{"formula": "Sb2Ti4O11", "sg": "C2/m", "xc": "MACE-MPA-0 (machine-learned potential)", "formation energy per atom [eV per atom]": -2.67}
{"formula": "BaPd2P2", "sg": "P4/mmm", "xc": "HSE06", "volume [Å3/atom]": 21.0}
{"formula": "HfZr3Sn2N2", "sg": "P3m1", "xc": "HSE06", "remark": "doubtful: it includes the strain energy of another functional's geometry", "formation energy per atom [eV per atom]": -1.16}
{"formula": "Zn3Sc2O6", "sg": "R3m", "xc": "PET-OMat-S (machine-learned potential)", "volume [Å3/atom]": 12.6}
{"formula": "HgZn3S2Se2", "sg": "P3m1", "xc": "r2SCAN", "volume [Å3/atom]": 22.7}
{"formula": "NaLaTe2", "sg": "P-3m1", "xc": "PET-OMat-S (machine-learned potential)", "bulk modulus B0 [GPa]": 25}
{"formula": "TaCu2", "sg": "P6/mmm", "xc": "HSE06", "remark": "without LO-TO splitting", "top zone-centre optical mode [cm⁻¹]": 242}
{"formula": "InSe", "sg": "Pnnm", "case": "on the lattice of InS", "xc": "LC-ωPBE", "theoretical VBM–CBM gap [eV]": 5.51, "observed": "unstrained InSe (layered): band gap 1.29 eV (indirect)"}
{"formula": "Sc3O", "sg": "P6322", "xc": "SevenNet-0 (machine-learned potential)", "remark": "without LO-TO splitting", "top zone-centre optical mode [cm⁻¹]": 265}
{"formula": "AgAl3P2Se2", "sg": "P-4m2", "xc": "vdW-DF3-opt1", "formation energy per atom [eV per atom]": -0.61}
{"formula": "Sc4BS3", "sg": "Cmmm", "xc": "PBEsol", "remark": "without LO-TO splitting", "top zone-centre optical mode [cm⁻¹]": 498}
{"formula": "CsNaHgSe2", "sg": "I-4m2", "xc": "LAK", "formation energy per atom [eV per atom]": -0.90}
{"formula": "Mg2Cd3HgTe6", "sg": "P3m1", "xc": "AM05", "volume [Å3/atom]": 34.5}
{"formula": "AgCuHgSiTe4", "sg": "I-4", "xc": "PBEsol", "volume [Å3/atom]": 28.9}
{"formula": "Cs2HgSe", "sg": "Fm-3m", "xc": "vdW-DF2", "volume [Å3/atom]": 42.8}
{"formula": "Ag2Cu2TiTe4", "sg": "I-42m", "xc": "PBE0", "elastic modulus C33 [GPa]": 65.82, "elastic modulus C44 [GPa]": 17.71, "Poisson's ratio (Hill)": 0.312, "aggregate compressional wave velocity VP [km/s]": 3.263, "polycrystalline shear wave velocity [km/s]": 1.705, "Debye temperature from elastic constants [K]": 189.2}
{"formula": "Ta3Ir5", "sg": "Amm2", "case": "at 12 GPa", "xc": "LDA", "volume [Å3/atom]": 14.5}
{"formula": "MgZrIrGa", "sg": "F-43m", "xc": "SG4", "bulk modulus B0 [GPa]": 152}
{"formula": "rock-salt ZrN", "sg": "Fm-3m", "case": "-1.6% biaxial strain in the (111) plane", "xc": "r2SCAN", "cell length a [Å]": 4.560, "mass density [g/cm³]": 7.377, "avg. NN distance rNN [Å]": 2.280, "shortest bond length from Zr to its first coordination sphere [Å]": 2.280, "d_max from Zr to its first coordination shell [Å]": 2.280, "strain along the (111) plane normal [%]": 1.437, "observed": "unstrained ZrN (B1, Fm-3m): density 7.3 g/cm³ (X-ray); unstrained ZrN (NaCl type, Fm-3m): a = 4.567 Å"}
{"formula": "Pb3S2Se", "sg": "P-3m1", "xc": "PET-MAD-S 1.6 (machine-learned potential)", "lowest zone-center optical phonon frequency (negative if imaginary) [cm⁻¹]": 40.14}
{"formula": "Pd9Al2Cd", "sg": "P-3m1", "xc": "HSE06", "remark": "without LO-TO splitting", "top zone-centre optical mode [cm⁻¹]": 231}
{"formula": "La7Tl", "sg": "Fm-3m", "xc": "PBEsol", "volume [Å3/atom]": 31.9}
{"formula": "YCu2GeAs", "sg": "I4mm", "case": "on the lattice of YRu2GeAs", "xc": "HSE06", "lowest zone-center optical phonon frequency (negative if imaginary) [cm⁻¹]": -101.6}
{"formula": "ScCo3B2", "sg": "P6/mmm", "case": "+2% uniaxial strain along [11-20]", "xc": "PBEsol", "lowest zone-center optical phonon frequency (negative if imaginary) [cm⁻¹]": 157.6}